Ni4IrSn in C2/m by r2SCAN meta-GGA -> density of states at the Fermi energy 0.75 per eV per atom